Formula & Space group & Theory & Result \\
\hline
NaTl₂SbBr₆ & #14 & r2SCAN+rVV10 & nearest neighbours (Sb–Br) 2.80 Å; nearest neighbours (Na–Br) 2.88 Å; nearest neighbours (Tl–Br) 3.27 Å \\
Mn8Co & I4/mmm & DFT-r2SCAN & states at the Fermi level 0.73 per eV per atom \\
FeAsP & P21/c & DFT-r2SCAN & bulk over shear modulus 1.15; longitudinal sound speed 7.45 km/s; transverse sound speed 4.73 km/s; mean sound speed 5.20 km/s; Debye temperature 646 K; minimum lattice thermal conductivity 1.6 W/(m K) \\
SrAu₅Sn₂ intermetallic & #71 & DFT-r2SCAN & electrons per atom (filled shells, Au 5d) 9.7; band centre from the Fermi level (filled shells, Au 5d) -4.59 eV; electrons per atom (filled shells, Sn 5s) 1.7; band centre from the Fermi level (filled shells, Sn 5s) -7.56 eV; electrons per atom (filled shells, Sn 5p) 3.0; band centre from the Fermi level (filled shells, Sn 5p) -3.35 eV \\
C₃H₆Cl₄CuN₂O & #14 & r2SCAN+rVV10 & gap slope with pressure -88.2 meV/GPa; calculated gap slope with log volume 1.56 eV; calculated least direct gap slope with log volume 1.59 eV; log moment slope with log volume 0.06; hydrostatic bulk modulus 17.6 GPa \\
Ti2Ir5ZnB2 & P4/mbm & DFT-r2SCAN & field gradient Vzz (Ti) -3.48 ×10²¹ V/m²; field gradient's asymmetry (Ti) 0.99; quadrupole coupling size (Ti) 20.8 MHz; highest NQR line (Ti) 3.99 MHz; field gradient Vzz (Zn) 1.49 ×10²¹ V/m²; field gradient's asymmetry (Zn) 0.03 \\
magnesium manganese scandium sulfide (Mg₂MnSc₃S₈) & #12 & r2SCAN shifted to the HSE06 gap & refractive index at 589 nm (at 5° from a) 2.09; refractive index at 589 nm (along b) 2.27; refractive index at 589 nm (nearly perpendicular to the ab plane) 2.47 \\
gadolinium tungsten oxide (Gd₂WO₆) & #13 & DFT-r2SCAN & calculated least direct gap 3.53 eV; calculated band gap with spin-orbit coupling 3.46 eV \\
barium platinum bismuth nitride (Ba₂PtBiN) & #123 & r2SCAN+rVV10 & quadrupole coupling size (Bi) 806 MHz; highest NQR line (Bi) 134 MHz; field gradient Vzz (N) -2.69 ×10²¹ V/m²; field gradient's asymmetry (N) 0.00; quadrupole coupling size (N) 1.33 MHz; highest NQR line (N) 0.996 MHz \\
Ti₅TaAl₄ intermetallic & #123 & DFT-r2SCAN & site moments (Ta) 0.03 μB \\
BaCaHfSnO₆ & #216 & r2SCAN shifted to the HSE06 gap & onset of direct absorption at 10 per μm 6.42 eV; direct absorption at 589 nm 0.00 per μm; efficiency of an ideal solar cell 0.5 μm thick by direct absorption 0.0 % \\
Sr2ScS3 & P-3m1 & DFT-r2SCAN & bulk modulus 67 GPa \\